Calculated properties

[WC] 2H-CuAlO2 [P63/mmc], (11-20) surface, 7.1 Å film: electron affinity = 3.28 eV
[r2SCAN] w-boron nitride, (10-10) face, t_film = 6.6 Å: electron affinity = 1.05 eV [measured: BN (cubic, F-43m): electron affinity = -0.3 eV]
[WC] GaN, (110) film, about 8 Å thick, with Al for the outermost Ga: electron affinity = 3.93 eV
[revPBE] ZrTiSn2S8, sheet: electron affinity = 6.14 eV
[PBE] ZnSrPF, (100) film, approx. thickness 8 Å, Mg instead of the outermost Zn: electron affinity = 2.75 eV
[r2SCAN+rVV10] BiSbTe3 [#160], sheet, layer number N = 1 (remark: doubtful): electron affinity = 4.24 eV
[PBEsol] SnMgS2 [#123], (110) face, t_film = 11.2 Å: electron affinity = 3.44 eV
[PBEsol] Bi3SbSe6, neutral Se-site vacancy (V(Se)) (site 3 of 6) in a sheet, 20-atom host supercell: electron affinity = 4.79 eV
[RPBE] zinc-blende SiGe [#216], (110) face, 9.9 Å layer with hydrogen surface passivation: electron affinity = 3.33 eV
[PBE0@PBE] In6Se5S [#8], sheet, layer number N = 1 (remark: doubtful): electron affinity = 3.82 eV
[PBE+D3(BJ)] calcium hydride fluoride (CaHF) [#216], (110) face, t_film = 11.5 Å: electron affinity = 0.63 eV
[PBE+D3(BJ)] ZnSnBr6 [R3], sheet, 1 layer: electron affinity = 5.07 eV
[HSE06@PBE] AlGaN2 [P3m1], (11-20) surface, 7.9 Å film: electron affinity = 3.28 eV
[PBEsol] AlGaInSb3 [#156], (11-20) face, t_film = 4.4 Å: electron affinity = 3.82 eV
[HSE06@PBE] stishovite (SiO2) [P42/mnm], (001) surface, 4.0 Å film: electron affinity = 4.60 eV [measured: SiO2 (amorphous): electron affinity = 0.9 eV (298 K)]
[PBE] wurtzite cadmium telluride [#186], (10-10) face, t_film = 7.9 Å: electron affinity = 3.72 eV [measured: CdTe (zinc blende, F-43m): electron affinity = 4.28 eV (300 K)]
[HSE06] CsNC [Amm2], (010) surface, 8.6 Å film: electron affinity = 0.73 eV
[revPBE+D3(BJ)] BaZn2As2 [Pnma], (010) surface, 6.3 Å film: electron affinity = 3.25 eV
[PBE] NbTaMgO6 [#102], (100) face, t_film = 9.5 Å: electron affinity = 5.05 eV
[PBEsol] diamond-cubic Ge [Fd-3m], (001) surface, 4.3 Å film, hydrogen-capped: electron affinity = 3.29 eV
[r2SCAN] Hf2N2O [#12], (100) face, t_film = 11.1 Å: electron affinity = 2.66 eV
[PBEsol] thortveitite-type magnesium pyroarsenate, (110) face, t_film = 15.3 Å: electron affinity = 4.39 eV
[HSEsol] hafnium germanate (HfGeO4) [#13], (001) face, t_film = 9.9 Å: electron affinity = 2.66 eV
[LDA] Ga2AlIn3Se6, sheet (remark: doubtful): electron affinity = 4.94 eV